Formula & Space group & Functional & Remark & Energy of formation [eV per atom] \\
\hline
Cu7In & Fm-3m & r2SCAN-L & - & 0.04 \\
Cd4HgSTe4 & R3m & DFT-r2SCAN & - & -0.51 \\
V4SnC2Se & P-6m2 & WC & doubtful: it includes the strain energy of another functional's geometry & -0.52 \\
Ag5Tl3 & C2/m & DFT-r2SCAN & doubtful: the cells may differ in a second way, such as a distortion that only some of them made, so their differences needn't come from the stated change & 0.12 \\
Mg3HfTi2Ni6 & Cmmm & DFT-PBEsol & - & -0.32 \\
Sc2MnRh3 & P-3m1 & SCAN & doubtful: it includes the strain energy of another functional's geometry & -0.95 \\
BaCa2Sn & Cmcm & SCAN & doubtful: it includes the strain energy of another functional's geometry & -0.51 \\
Hf2VSi2 & P4/mbm & OFR2 & - & -0.73 \\
TaW5Nb & Fmm2 & GAM & - & -0.04 \\
TiTaCo3Cu & R3m & DFT-r2SCAN & - & -0.04 \\
PNO2F6 & C2/m & rev-vdW-DF2 & - & -1.85 \\
Ag3CuSn2 & Amm2 & AM05 & doubtful: it includes the strain energy of another functional's geometry & 0.06 \\
ordered IrGe0.5Si0.5 & P4/nmm & DFT-PBEsol & - & -0.29 \\
HfAuGeSi & P4/nmm & DFT-r2SCAN & - & -0.31 \\
AgInSn & R3m & DFT-PBEsol & - & 0.05 \\
La2SiBr2 & P-3m1 & PET-OMAD-S+D3(BJ) (machine-learned potential) & - & -1.45 \\